crystal & symmetry & case & functional & remark & result \\
\hline
α-AlF3(01-12) at the pentacoordinated surface site & - & reaction Al* + F* + HNMe2(g) → Al(NMe2)* + HF(g) at a top Al atom (originally bonded to 5 F), in-plane supercell area: 1.92 nm2 & r2SCAN+rVV10 & not checked against measurements; a state may be metastable & ligand-uptake reaction energy 1.22 eV \\
(21-30) 180° domain wall in wurtzite Al0.704Sc0.296N & - & an IDB* broken by a kink at every 2.5 cells, which steps forward by shifting these kinks along, for one random draw of 216 sites with no configurational averaging & HSE06 on r2SCAN+rVV10 geometries & not checked against measurements & wall energy 220 mJ/m² \\
(La, F) co-doped rutile TiO2 with 1 La replacing Ti and 1 F replacing O in 8 formula units & - & lowest-energy config. found, stress σ = 0, s.g. P1 & HSE06 on r2SCAN+rVV10 geometries & not checked against measurements; the rutile cell is partly reconstructed & theoretical band gap 4.27 eV \\
near-interface Al dangling bond back-bonded to three N for Si3N4 on polar Al0.25Ga0.75N faces & - & 0.7 Å into the Al0.25Ga0.75N from interface 1, the metal face, (0001), of Al0.25Ga0.75N against Si3N4, total charge 0, reaction: Al-H + H′2 → Al-H′ + HH′ & r2SCAN + transition-state theory with a kT/h prefactor & one path at one site in one model; more than one step, with one saddle converged; not checked against measurements & log10 k_f (k_f in s⁻¹, ZPE-corrected) at 125 °C 1.5; log10 k_f (k_f in s⁻¹, ZPE-corrected) at 400 °C 6.4; log10 of the ZPE-corrected reverse rate constant in s⁻¹ at 125 °C 1.5; log10 of the ZPE-corrected reverse rate constant in s⁻¹ at 400 °C 6.4 \\
NiSi & Pnma, no. 62 & diffusion of interstitial Ag, lattice constants ordered as b < a < c & DFT-r2SCAN & - & silver Bader net charge in the minimum-energy state -0.27 e; local magnetic moment on Ag in the most stable configuration 0.0 Bohr magnetons; defect-induced volume change upon relaxation, lowest-energy state 21.8 Å3; nearest silver-silicon separation in the lowest-energy state 2.42 Å; nearest silver-nickel separation in the lowest-energy state 2.53 Å \\
InGaZnO4 (amorphous) & - & Zn atom (with a share of the trapped electrons; neighbours O at 1.97 and 2.07 Å; H at 2.02 Å; nearest metal In at 2.75 Å; 1.91 Å from the defect) at an O vacancy holding one H (charge -1; as H on metal; the missing O was bonded to 1 Ga and 2 Zn; nearest metals Ga at 1.7 Å, Zn at 1.9 Å, Zn at 2.1 Å, Ga at 3.2 Å and Ga at 3.6 Å) & LAK on r2SCAN geometries & such values missed their lab check; a learned potential made the glass; it may ionize in a larger cell; metals trap two of the electrons, and in HSE06 such forms are almost never as stable as charge +1 & QCC C_Q for Zn-67 25.6 MHz; EFG tensor asymmetry 0.81 \\
a-SiO2 with Si-CH3 species at an areal density of 4.1 nm⁻² & - & etch step (*O)2Si(CH3)2 + HF(g) → (*O)2SiF(CH3) + CH4(g) (HF replacing CH3), Si site with initial bond lengths Si-O 1.64, 1.65 Å and Si-C 1.84, 1.85 Å, breaking the 1.84 Å bond, 1.45 nm² cell & transition-state theory on RPBE//r2SCAN+rVV10 & r2SCAN+rVV10 missed its lab check on barriers; may include the release of crowding strain; one patch of a glass that a learned potential made; one site of one small amorphous model & log base 10 of the number of barrier crossings per second per open site from the gas at 25 °C and 1 Torr -28.0; log base 10 of the number of barrier crossings per second per open site from the gas at 250 °C and 1 Torr -14.9; log base 10 of the number of barrier crossings per second per open site from the gas at 600 °C and 1 Torr -7.9; log₁₀ of the surface reaction rate constant k (s⁻¹) from the adsorbed state at 25 °C -21.0 \\
zinc blende GaP & F-43m, no. 216 & Si on the Ga site (Si_Ga), energetically preferred configuration in each charge state & DD-r2SCAN & not checked against measurements & principal value of the isotropic elastic dipole tensor, P, for q = +1 and E_F = E_VBM (positive = expansive) -1.6 eV \\